formula  space group  method  result
Na2ZnGeBr6  #146  r²SCAN+rVV10  effective mass of electrons 0.81 m0
ScMg3Ag2  #194  DFT-r2SCAN  mean net atomic charge of Sc from Bader analysis 1.38 e; mean net atomic charge of Mg from Bader analysis 1.37 e; mean net atomic charge of Ag from Bader analysis -2.75 e
K2Ni2US4  #12  DFT-r2SCAN  mean atomic volume 21.3 Å^3/atom
Mg6PtBi2  #189  DFT-r2SCAN  d_NN(Mg–Pt) 2.71 Å; d_NN(Mg–Bi) 3.00 Å
C16H10BrFO  P-1  r²SCAN+rVV10  mean atomic volume 10.3 Å^3/atom
HfNbMnCo  #216  DFT-r2SCAN  plasma energy 3.72 eV; RMS Fermi velocity 4.19 ×10⁵ m/s; ρλ 15.4 ×10⁻¹⁶ Ω m²; transport spin polarization 37 %
MgZr6Zn23  #225  DFT-r2SCAN  V_zz(Mg) 0.00 ×10²¹ V/m²; V_zz(Zr) 3.76 ×10²¹ V/m²; Zr quadrupolar asymmetry parameter η_Q 0.00; modulus of the zirconium nuclear quadrupole coupling e²Qq/h 16.0 MHz; highest Zr NQR frequency 4.80 MHz
Ba2LaAlS5  #36  DFT-HSE06  calculated direct band gap 3.15 eV; calculated energy gap including spin-orbit interaction 2.96 eV
C18H12O6Si  P-1  r²SCAN+rVV10  mean net atomic charge of H from Bader analysis 0.07 e; mean net atomic charge of Si from Bader analysis 2.92 e; mean net atomic charge of C from Bader analysis 0.18 e; mean net atomic charge of O from Bader analysis -1.17 e
PbCr5S8  #12  DFT-r2SCAN  V_zz(Pb) -76.1 ×10²¹ V/m²; Pb quadrupolar asymmetry parameter η_Q 0.32
RuPt2Au  #166  DFT-r2SCAN  mean atomic volume 15.4 Å^3/atom
Ru2TeSe3  Pm  r²SCAN+rVV10  V_zz(Te) -16.0 ×10²¹ V/m²; Te quadrupolar asymmetry parameter η_Q 0.02
Pt2ZnGa  P4/mmm  DFT-r2SCAN  Fermi-level density of states g(E_F) in the presence of SOC 0.21 per eV per atom
Fr2NaPuCl6  #225  r²SCAN+U  d_NN(Pu–Cl) 2.72 Å; d_NN(Na–Cl) 2.76 Å; d_NN(Fr–Cl) 3.87 Å
β-USi2  #191  DFT-r2SCAN  ρ × λ (worst axis) 35.3 ×10⁻¹⁶ Ω m²
Ba2Ag2HfSe5  #12  r²SCAN+rVV10 shifted to the HSE06 gap  calculated energy difference ΔE (absorption onset minus band gap) 0.40 eV; E_onset (direct absorption, α = 10/μm) 2.57 eV; α_dir(589 nm) 3.3 per μm; ideal PCE at 0.5 μm absorber thickness (direct transitions only) 16.6 %